rev-vdW-DF2 run on reaction CH3C* → CH3* + C* on Al-terminated D023-ZrAl3(110) (remark: this method missed its lab check) finished: intrinsic activation energy of the surface step, from the adsorbed reactant = 1.36 eV
r2SCAN+rVV10//rev-vdW-DF2 run on CH3OH* dissociation to CH3O* + H* on C2H5/Ru(0001) with 5.9 C2H5 species/nm², surface cell area 1.02 nm² (remark: the same calculation in rev-vdW-DF2 missed its lab check on clean surfaces' barriers) finished: intrinsic activation energy of the surface step, from the adsorbed reactant = 0.84 eV, reverse activation energy relative to the separately adsorbed products = 1.27 eV, transition-state energy referenced to the vapour-phase reactant = 0.45 eV
optB88-vdW//rev-vdW-DF2 run on the reaction cyclo[C(CH3)(O)CHCCCH]* → CH3C(O)CHCCCH* on Rh(100) (remark: the same calculation in rev-vdW-DF2 missed its lab check) finished: intrinsic activation energy of the surface step, from the adsorbed reactant = 1.08 eV
r2SCAN+rVV10//rev-vdW-DF2 run on reaction Hf(N(CH3)2)2(NH2)(Cp)* → Hf(N(CH3)2)2(Cp)* + NH2* on Hf/N-terminated HfN(100) (remark: the same calculation in rev-vdW-DF2 missed its lab check) finished: intrinsic activation energy of the surface step, from the adsorbed reactant = 0.95 eV
optB88-vdW//rev-vdW-DF2 run on Ni(CH3N(CH2)CH2CH2N(CH3)CH3)Cl2* dissociation to NiCl2* and CH3N(CH2)CH2CH2N(CH3)CH3* on Al-terminated Ni2Al3(10-11) (remark: the same calculation in rev-vdW-DF2 missed its lab check) finished: intrinsic activation energy of the surface step, from the adsorbed reactant = 0.56 eV
rev-vdW-DF2 run on the reaction IrCl(CO)3* → IrCl(CO)2* + CO* on Ir(111) precovered with 6.8 Cl per nm², 1.03 nm² cell (remark: this method missed its lab check on clean surfaces' barriers; the layer rearranges into a higher form than its reference, and a lower one may exist) finished: intrinsic activation energy of the surface step, from the adsorbed reactant = 0.45 eV, transition-state energy referenced to the vapour-phase reactant = -1.28 eV, transition-state destabilisation relative to the clean surface, both energies referenced to the gas (positive = less stable) = 2.03 eV
RPBE//rev-vdW-DF2 run on reaction Mo(CH2CHCH2)Cp(CO)2* → Mo(CH2CHCH)Cp(CO)2* + H* on Mo(110) precovered with 4.6 O per nm², surface cell area 1.75 nm² finished: intrinsic activation energy of the surface step, from the adsorbed reactant = 0.55 eV, transition-state destabilisation relative to the clean surface, both energies referenced to the gas (positive = less stable) = 0.26 eV
optB88-vdW//rev-vdW-DF2 run on *NH2 → *NH + *H on the Al/Ru-terminated RuAl(110) facet (remark: the same calculation in rev-vdW-DF2 missed its lab check) finished: intrinsic activation energy of the surface step, from the adsorbed reactant = 0.73 eV
r2SCAN+rVV10//rev-vdW-DF2 run on the reaction AlClI3* → AlClI2* + I* on Al/Cu-terminated θ-CuAl2(101) (remark: the same calculation in rev-vdW-DF2 missed its lab check) finished: intrinsic activation energy of the surface step, from the adsorbed reactant = 0.13 eV
RPBE//rev-vdW-DF2 run on reaction CO* → C* + O* on Si/Ti-terminated C54-TiSi2(131) (axes a < b < c) finished: intrinsic activation energy of the surface step, from the adsorbed reactant = 1.14 eV, transition-state energy referenced to the vapour-phase reactant = -0.09 eV
r2SCAN+rVV10//rev-vdW-DF2 run on reaction CoCp(CO)2* → Co(cyclo[CCHCHCHCH])(CO)2* + H* on Co/Si-terminated CoSi(100) precovered with 14.1 Si per nm², surface cell area 1.56 nm² (remark: the same calculation in rev-vdW-DF2 missed its lab check on clean surfaces' barriers; the surface itself rearranges; the barrier may be too high, as the path starts above the reactants' lowest state; the slab's lower magnetic state isn't used) finished: intrinsic activation energy of the surface step, from the adsorbed reactant = 1.46 eV
optB88-vdW//rev-vdW-DF2 run on the reaction CH3Br* → CH3* + Br* on Si-terminated HfSi(210) (axes b < c < a) (remark: the same calculation in rev-vdW-DF2 missed its lab check) finished: intrinsic activation energy of the surface step, from the adsorbed reactant = 0.58 eV, transition-state energy referenced to the vapour-phase reactant = -0.33 eV
optB88-vdW//rev-vdW-DF2 run on bond scission in Mo(NH)(PF3)* to give Mo(PF3)* and NH* on a β-Mo2N(001) slab terminated by Mo and N atoms (remark: the same calculation in rev-vdW-DF2 missed its lab check; close to its periodic image, so may depend on the cell's size; only an estimate, as no saddle converged; the top lies below the separated reactants or products) finished: intrinsic activation energy of the surface step, from the adsorbed reactant = 0.30 eV
optB88-vdW//rev-vdW-DF2 run on dissociation of adsorbed CH3F into adsorbed CH3 and F on Ni/Si-terminated NiSi(010) (b < a < c setting) (remark: the same calculation in rev-vdW-DF2 missed its lab check; a structure isn't fully relaxed) finished: intrinsic activation energy of the surface step, from the adsorbed reactant = 0.51 eV, transition-state energy referenced to the vapour-phase reactant = 0.26 eV
r2SCAN+rVV10//rev-vdW-DF2 run on Al–ligand bond cleavage on Al-terminated NiAl(100) (Al(CH3CH(CH2)CH3)Cl* → AlCl* + CH3CH(CH2)CH3*) (remark: the same calculation in rev-vdW-DF2 missed its lab check; the saddle has no imaginary mode on a rigid slab; the barrier may be too low, as DFT didn't follow the whole path) finished: intrinsic activation energy of the surface step, from the adsorbed reactant = 0.28 eV
RPBE//rev-vdW-DF2 run on the reaction CCHCHCO* → CHCHC* + CO* on Pt(111) finished: intrinsic activation energy of the surface step, from the adsorbed reactant = 1.04 eV